SevenNet-0+D3(BJ) (machine-learned potential) run on ReMoTaSe6 [Cm] finished: shear modulus (Hill average) = 17.52 GPa, Young's modulus (Hill average) = 47.22 GPa, Poisson's ratio (Hill average) = 0.348
MN15-L run on ordered Hf0.25Zr0.75O2 [I-42m], +1.5% biaxial strain in the (100) plane finished: computed band gap = 4.97 eV
MACE-MPA-0 (machine-learned potential) run on GaNi2Pt [I-4m2] (remark: without LO-TO splitting) finished: highest zone-center phonon = 219 cm⁻¹
PBEsol+SOC run on TiBrI2 [Ama2] (remark: doubtful: the k-mesh, or the interpolation on it, may be too coarse) finished: density of states within about 0.2 eV of the Fermi level = 1.165 states/eV per atom, largest spin moment on one atom = 0.446 μB